Computed values

- Ag<sub>5</sub>Al<sub>6</sub>Zn (space group C2/m, No. 12): r2SCAN meta-GGA mean Ag Bader volume 20.3 Å³, mean Zn Bader volume 16.7 Å³, mean Al Bader volume 12.9 Å³